Calculated properties

| Formula | Space group | System | Functional | Remark | Result | measured |
|---|---|---|---|---|---|---|
| rhombohedral Sb2Se3 | R-3m | - | r²SCAN+rVV10 | - | mean on site force constant (Sb) 78 N/m; mean on site force constant (Se) 67 N/m | - |
| monoclinic Ba₂MnNbO₆ | C2/c | - | r²SCAN+U | - | mean on site force constant (Ba) 120 N/m; mean on site force constant (Mn) 258 N/m; mean on site force constant (Nb) 442 N/m; mean on site force constant (O) 164 N/m | - |
| YAg2 | I4/mmm | - | r2SCAN | without LO-TO splitting | top optical phonon 170 cm-1 | - |
| monoclinic germanium arsenide | - | negative charge carriers (e⁻) | HSE06 + SOC | - | highest power factor over relaxation time (300 K) 19 ×10¹⁰ W/(m K² s); highest power factor over relaxation time (600 K) 55 ×10¹⁰ W/(m K² s); highest power factor over relaxation time (900 K) 99 ×10¹⁰ W/(m K² s) | - |
| NiP2O7 | P21 | - | r²SCAN+U | - | elastic constant (C44) 82.0 GPa; elastic constant (C55) 48.7 GPa; elastic constant (C66) 77.3 GPa; elastic constant (C15) -19.6 GPa; elastic constant (C25) -29.1 GPa; elastic constant (C35) -12.7 GPa | - |
| Co3Ir | Imm2 | - | PBEsol | - | phonon-limited resistivity at 300 K 17.0 μΩ cm | - |
| α-PbO2-type germanium dioxide | - | negative charge carriers (e⁻) | r²SCAN + SOC | - | Seebeck coefficient at 900 K (doping 1e+18 per cm³) -458 μV/K; Seebeck coefficient at 900 K (doping 1e+19 per cm³) -264 μV/K; Seebeck coefficient at 900 K (doping 1e+20 per cm³) -102 μV/K | - |
| chalcopyrite lithium indium diselenide | - | - | r²SCAN and r²SCAN+rVV10 | - | electronic permittivity 5.37; ionic permittivity 2.85; refractive index 2.32; birefringence 0.071; reflectance below the gap 0.158; electronic polarisability 14.6 Å³ per formula unit | LiInSe2 (Pna21): refractive index 2.2977 (single crystal, at 1000 nm, least principal value, as-grown crystal, n_X) |